compound, symmetry, theory, ΔHf [eV per atom]
HfVZrCrN4, Pmm2, TM, -1.35